First-principles data

crystal  space group  functional  theoretical band gap [eV]
IrSn  Pm$\bar{3}$m, #221  optB88-vdW  0.00